Calculated properties

formula & system & functional & remark & result \\
\hline
aqueous equilibrium [Ce(H2PO4)(H2O)8]³⁺ ⇌ [Ce(H2PO4)(OH)(H2O)6]²⁺ + H2O + H⁺ & ligand, in any protonation state: phosphate & ωB97M-V/C-PCM//B3LYP-D4 with no outer waters and a literature proton hydration energy & the same calculation in ωB97M-V/SMD missed its lab check & ionisation constant pKa at 25 °C -10.2 \\
aqueous-phase deprotonation step [SnF₂(H₂O)] → [SnF₂(OH)]⁻ + H⁺ & - & ωB97M-V/SMD//B3LYP-D4 with 12 explicit outer waters & this method missed its lab check; the method's mean absolute error on like measurements is 1.6 log units & ionisation constant pKa at 25 °C 5.6; standard free energy of reaction (ΔG°_r, 25 °C) 32.1 kJ/mol \\
the aqueous equilibrium [Pt(OH)(H2O)3]⁺ ⇌ [Pt(OH)2(H2O)2] + H⁺ & - & PBE0-D3(BJ)/SMD//B3LYP-D4 with no outer waters and a literature proton hydration energy & the same calculation in ωB97M-V/SMD missed its lab check; the method's mean absolute error on like measurements is 4.1 log units & ionisation constant pKa at 25 °C 3.3 \\
loss of H⁺ from the monoanion H₃P₂O₇⁻ to form the dianion H₂P₂O₇²⁻ in water & ligand, in any protonation state: pyrophosphate & DLPNO-CCSD(T)/CBS//B3LYP-D4 plus ωB97M-V/SMD solvation with no outer waters and a literature proton hydration energy & the same calculation in ωB97M-V/SMD missed its lab check; the method's mean absolute error on like measurements is 3.2 log units & ionisation constant pKa at 25 °C 2.6 \\